Calculated properties

Compound  Case  Functional  Remark  E_HOMO − E_HOMO(polar Pca2_1 phase), anion-aligned [eV]  Anion-aligned conduction band edge, with the polar Pca21 phase's conduction band edge as zero [eV]
HfO2, tetragonal, S.G. P42/nmc, cation sites 3.12% Al and 3.12% P  fully relaxed, single Hf30AlPO64 SQS  HSE06 on r2SCAN+rVV10 geometries  not checked against measurements; a more distorted form of the stress-free polar phase is lower; the tetragonal cell is distorted, and is tetragonal only on average  -0.12  0.02
centrosymmetric orthorhombic (Pbcn) HfO2 with Y dopants on 6.25% and W dopants on 3.12% of the metal sites  fully relaxed, single Hf29Y2WO64 SQS  HSE06 on r2SCAN+rVV10 geometries  not checked against measurements  -0.35  0.24
antipolar orthorhombic Pbca HfO2 with a holmium cation fraction of 6.25% and a compensating oxygen-vacancy concentration of 1.56% of O sites  fully relaxed, single Hf30Ho2O63 SQS  HSE06 on r2SCAN+rVV10 geometries  not checked against measurements; 4f levels left out  -0.12  0.44
orthorhombic antipolar ZrO2 (space group No. 61, Pbca) containing scandium on 6.25% and vanadium on 6.25% of its cation sites  fully relaxed, single Zr28Sc2V2O64 SQS  HSE06 on r2SCAN+rVV10 geometries  not checked against measurements  -0.05  -0.21
monoclinic P21/c Hf0.75Zr0.25O2 with 3.12% cation-site Mg doping and 1.56% of O sites vacant for charge compensation  fully relaxed, single Hf23Zr8MgO63 SQS  HSE06 on r2SCAN+rVV10 geometries  not checked against measurements  0.02  0.00
Hf0.5Zr0.5O2:Al,W (12.5 and 6.25 cat%, respectively) in the monoclinic P21/c phase  fully relaxed, single Hf13Zr13Al4W2O64 SQS  HSE06 on r2SCAN+rVV10 geometries  not checked against measurements  0.05  0.26
tetragonal (P42/nmc) HfO2 with Si on 3.12% of the cation sites and Sn on 3.12% of the cation sites  stress-free, one quasi-random Hf30SiSnO64 cell  HSE06 on r2SCAN+rVV10 geometries  not checked against measurements; the tetragonal cell is distorted, and is tetragonal only on average  -0.08  0.09
monoclinic (P21/c) Hf0.5Zr0.5O2 with La on 6.25% of the cation sites and H on 3.12% of the anion sites  stress-free, one quasi-random Hf15Zr15La2O62H2 cell  HSE06 on r2SCAN+rVV10 geometries  not checked against measurements  -0.04  -0.15